Simulation summary

cubic Y2O3 (Ia-3), Ca on Y's site next to F on O's site, in its lowest form at each charge; r²SCAN (remark: the supercell may bias an open shell's anisotropy; not checked against measurements); lowest of the three principal elastic dipole components, charge -1, Fermi level pinned to the VBM (positive = lattice dilation): 3.0 eV; intermediate principal value of the force dipole tensor (elastic dipole, positive for dilation of the crystal) in the -1 charge state, E_F at the valence band top: 5.0 eV; elastic dipole tensor, max. principal value (q = -1, E_F at VBM, > 0 for expansion): 5.5 eV
HCOOH* dissociation into HCO* and OH* on Mo(110) with 10.7 preadsorbed CO per nm², in-plane cell area 1.12 nm²; rev-vdW-DF2 (remark: this method missed its lab check on clean surfaces' barriers; the barrier may be too high, as the path starts above the reactants' lowest state; any barrier to entering the layer is left out); energy of the activated complex relative to the reactant in the gas phase: 0.07 eV
gaseous Mo(CO)2(NH3), name: amminedicarbonylmolybdenum; G0W0@ωB97X-D3(BJ)//ωB97X-D3(BJ) (remark: not checked against measurements; a ground state's spin is unsure); binding energy of the occupied level numbered 1 from the HOMO, degenerate sets counted once: 6.4 eV; binding energy of the occupied level numbered 2 from the HOMO, degenerate sets counted once: 6.6 eV; binding energy of the occupied level numbered 3 from the HOMO, degenerate sets counted once: 7.1 eV; binding energy of the occupied level numbered 4 from the HOMO, degenerate sets counted once: 12.7 eV; binding energy of the occupied level numbered 5 from the HOMO, degenerate sets counted once: 13.2 eV; binding energy of the occupied level numbered 6 from the HOMO, degenerate sets counted once: 13.4 eV
HfZrO4 (Pc), Ta_Hf center, N↑ − N↓ equivalent to 1 μB at q = 0 and 2 μB at q = -1; DD-r2SCAN (remark: the host also self-traps holes; such values missed their lab check); emission bandwidth at 0 K for hole capture by a center of charge -1: 0.55 eV
SiH2I2 adsorbed on Sc/Si-terminated ScSi(010) (axes c < a < b); RPBE//rev-vdW-DF2 (remark: the same calculation in rev-vdW-DF2 missed its lab check on binding energies; an adsorbate has partly split; some starts fell apart, so it may be short-lived); adsorption free energy in the harmonic approximation at 200 °C and 10 Pa: -1.00 eV; adsorption free energy in the harmonic approximation at 300 °C and 10 Pa: -0.74 eV; adsorption free energy in the harmonic approximation at 400 °C and 10 Pa: -0.49 eV
non-crystalline Ga-Zn oxide of metal composition Ga:Zn = 5:1, O atom (bonded to 3 Ga; 2.89 Å from the defect) at interstitial H (charge -1; as H on metal; nearest metals Ga at 1.6 Å, Ga at 2.1 Å, Ga at 2.5 Å, Ga at 3.0 Å and Ga at 3.7 Å); r²SCAN (remark: not checked against measurements; a learned potential made the glass; usually not the lowest form at this charge; includes a lasting rearrangement of the glass; without the cell's charged background, about 0.2 eV higher per unit of positive charge; with the core hole its sign may differ); initial-state O 1s core-level binding energy shift relative to the O average in the defect-free film: -0.73 eV; initial-state chemical shift of the O 1s XPS binding energy from the same atom's defect-free value: 0.01 eV
Hf0.5Zr0.5O2, tetragonal, S.G. P42/nmc, cation sites 3.12% Ga and 3.12% P, relaxed lattice parameters and positions (zero stress), one Hf15Zr15GaPO64 SQS, no configurational averaging; r2SCAN+rVV10; unit-cell volume per cation site: 33.20 Å³
sublimation Ga2(C5H10N)2(Me)4(s) → Ga2(C5H10N)2(Me)4(g) (C5H10N has SMILES [NH-]C1CCCC1), molecular crystal, space group P21, hypothetical packing copied from the Al analogue; PBE0-D4//rev-vdW-DF2 (remark: the same calculation in rev-vdW-DF2 missed its lab check on differences between like compounds); sublimation energy excluding zero-point and thermal contributions: 114.0 kJ/mol; subl. enthalpy (298 K): 110.1 kJ/mol; D4 dispersion contribution to the static sublimation energy: 128.9 kJ/mol
regular Si-N bond close to the interface between nitrided SiO2 and polar-face 4H-SiC, 0.3 Å into the amorphous SiO2 from interface 1, the Si face, (0001), of 4H-SiC against nitrided SiO2, total charge 0, reaction: Si-N + NH3 → Si-NH2 + H-N; r2SCAN + harmonic transition-state theory (remark: one path at one site in one model; more than one step, with one saddle converged; only H's modes are counted, with one too many at the saddle; no tunnelling; not checked against measurements); KIE (k_H/k_D) of the forward reaction at 125 °C: 1.2; KIE (k_H/k_D) of the forward reaction at 400 °C: 1.1; reverse-rate isotope ratio, H over D, at T = 125 °C: 1.0; reverse-rate isotope ratio, H over D, at T = 400 °C: 1.0
reaction SiCl* → Cl* + Si* on Ni-terminated δ-Ni2Si(100) (axes b < a < c) precovered with 3.8 SiCl per nm², in-plane cell area 1.05 nm²; RPBE//rev-vdW-DF2 (remark: not checked against measurements); energy of reaction with all species adsorbed separately: 0.07 eV
TaC (Fm-3m), Fe_Ta center; optB86b-vdW on r2SCAN geometries (remark: not checked against measurements); dissolution energy of Fe with elemental bulk Fe and Ta as reference states: 3.00 eV
In6 cluster on Ag(111), best structure from the search, no reaction with the substrate; RPBE (remark: the same calculation in r2SCAN+rVV10 missed its lab check; a larger cell may hold a lower, longer shape); energy gain per atom on clustering of isolated adatoms (positive if clustering is favorable): 0.25 eV; energy to remove one atom from the cluster as an isolated adatom: 0.41 eV; per-atom atomization energy of the supported cluster, to free atoms and the bare surface: 1.96 eV; dissociation energy into adsorbed 4-atom and 2-atom clusters: 0.66 eV; dissociation energy into adsorbed 3-atom and 3-atom clusters: 0.68 eV
the reactant complex of the gas-phase ligand exchange TiHCl3 + BH3 → TiH2Cl2 + BH2Cl, singlet; ωB97X-D3(BJ); relative entropy at 298 K and 1 bar (vs. separated reactants): -159.8 J/(mol K); d(Ti–B) of the additional bond between the reactants: 2.11 Å; Mayer bond order of the extra titanium–boron bond connecting the two reactant fragments: 0.70; d(Ti–H) of the additional bond between the reactants: 1.94 Å; Mayer bond order of the extra titanium–hydrogen bond connecting the two reactant fragments: 0.28; d(H–B) of the additional bond between the reactants: 1.25 Å
wurtzite AlN (P63mc), Ga on Al's site next to Ga on Al's site, charge 0; r²SCAN (remark: such values missed their lab check, which had only other elements); defect-induced change in the 2p binding energy of one aluminum atom 2.7 Å from the center of the defect (initial-state model, relative to the perfect crystal): -0.07 eV; defect-induced change in the 2p binding energy of one aluminum atom 3.8 Å from the center of the defect (initial-state model, relative to the perfect crystal): -0.01 eV; defect-induced change in the 2p binding energy of one aluminum atom 3.9 Å from the center of the defect (initial-state model, relative to the perfect crystal): -0.02 eV; average change in aluminum 2p binding energy from its perfect-crystal value for 4 atoms 4.4 Å from the defect center (initial-state approximation): -0.03 eV
layered hexagonal (held flat) AlN with C on 4.17% of the anion sites and O on 4.17% of the anion sites, relaxed lattice, Al48C2N44O2 simulation cell; DFT-LDA (remark: the same calculation in HSE06 missed its lab check); computed band gap (counting any defect levels): 3.38 eV
4H-SiC, defect pair of a F atom occupying a C lattice site and a vanadium atom occupying a Si lattice site, 4H polytype, charge 0, spin 1, on the hexagonal site of Si and the quasi-cubic site of C, about Cs symmetry, nucleus: C with 3 Si at 1.85 to 1.86 Å and 1 V at 1.99 Å, 1.99 Å from the atom with the most spin; PBEsol on HSE06 geometries; isotropic HFCC for ¹³C: -10.6 MHz; dipolar ¹³C hyperfine coupling constant T (A∥ = a_iso + 2T): -0.63 MHz; net unpaired spin inside the atomic Voronoi polyhedron: -0.010 electrons
AlF3 in the amorphous phase, ligand transfer F* + Hacac → acac* + HF, which hands acac to a top Al atom (originally bonded to 5 F), surface area of 1.39 nm² per cell; RPBE//r2SCAN+rVV10 (remark: r2SCAN+rVV10 missed its lab check on barriers; a higher saddle may lie on the way; a lower path may exist; one site of one small amorphous model; the barrier may be largely the molecule's release from another site; the product has a lower form); max_(i<j) (E_j − E_i) along the reaction path, including desorption: 1.84 eV
β-Ga2O3 (C2/m), (S_O–Vac_Ga) defect complex, Ga site of CN 4 (mean Ga–O 1.84 Å) plus O site of CN 4 (mean O–Ga 2.01 Å), net spin 1 μB at charge +2, 0 μB at charge +1, metastable at charges +2 and +1; DD-r2SCAN (remark: it has rearranged away from the named sites; one charge is never the lowest (negative U); the same atoms are lower as another defect; the host also self-traps holes; such barriers missed their lab check, and real ones can be far lower); hole capture barrier from Marcus theory (initial charge state +1): 0.19 eV
O vacancy decorated with 2 H atoms in the interfacial region of orthorhombic Hf0.5Zr0.5O2(100) on amorphous SiO2, orthorhombic Hf0.5Zr0.5O2 side, distance to interface 1 = 3.0 Å; HSE (remark: one site in one model); net spin polarization N↑ − N↓ in charge state +1: 1 μ_B; largest atomic Hirshfeld spin population, on Zr, charge state +1: 0.58 μ_B
non-crystalline Ga-Zn oxide of metal composition Ga:Zn = 1:1, Ga atom (bonded to 4 O; 3.04 Å from the defect) at an O vacancy holding one H (charge +1; as H on metal; the missing O was bonded to 1 Ga and 2 Zn; nearest metals Zn at 1.7 Å, Zn at 2.0 Å, Ga at 2.9 Å, Ga at 3.0 Å and Ga at 3.4 Å); LAK on r2SCAN geometries (remark: such values missed their lab check; a learned potential made the glass); ⁷¹Ga C_Q: 14.4 MHz
CuAl2 (I4/mcm), free-standing (100) nanofilm (thickness 0.8 nm), 8 atomic layers, Al termination on both faces, as-cut d_12 = 1.09 Å to the subsurface Al layer, ordered Cl overlayer on the top face, coverage 3.5 atoms nm⁻²; r²SCAN (remark: this method missed its lab check on elements' work functions); WF (avg. of top and bottom faces): 4.95 eV
hydroxylated monoclinic HfO2(-111), with 2.3 terminal OH and 2.3 bridging OH per nm², band of the symmetric Mo-O stretch of O bonded to Hf and Mo (one mode per cell) at the reacting site after the step O-MoO2Cl* + H2O → O-MoO2(OH)* + HCl (earlier: MoO2Cl2 binds at O-H and loses Cl as HCl), 1.3 nm² cell; GGA-PBEsol (remark: such values missed their lab check in r2SCAN+rVV10; the product may have lower forms); harmonic normal-mode frequency: 865 1/cm
amorphous In-Ga-Zn-O (In:Ga:Zn = 1:3:6), Zn atom (neighbours O at 1.92, 2.00 and 2.45 Å; H at 1.61 Å; nearest metal Zn at 2.75 Å; 1.61 Å from the defect) at an O vacancy with one H 2.5 Å away (charge -1; as H on metal; the missing O was bonded to 1 Ga and 2 Zn; the metals nearest to the vacant site are Zn at 1.3 Å, Ga at 1.7 Å, Ga at 2.8 Å, Zn at 2.9 Å and Zn at 3.4 Å); HSE06 on r2SCAN geometries (remark: such values missed their lab check; a learned potential made the glass; metals trap two of the electrons, and in HSE06 such forms are almost never as stable as charge +1); ⁶⁷Zn quadrupole coupling constant (C_Q): 34.6 MHz; electric-field-gradient (EFG) asymmetry η: 0.61
V atom occupying an Cu site in amorphous Cu50Ta50, averaged over sites; PBEsol on r2SCAN geometries (remark: not checked against measurements; a learned potential made the glass; only 1 site gave a value; sites were chosen for an easy hop of the host's atom); solute–vacancy binding energy for an adjacent Cu vacancy (positive = attraction): -0.10 eV; ΔE‡ for the hop into a neighboring Cu vacancy: 1.04 eV